Simulation summary

| formula | symmetry | functional | remark | formation energy per atom [eV/atom] |
|---|---|---|---|---|
| Ag2CdSnSSe3 | Amm2 | DFT-r2SCAN | - | -0.4 |
| Mo2Ta4C3 | P3m1 | DFT (LDA) | doubtful: it includes the strain energy of another functional's geometry | -0.5 |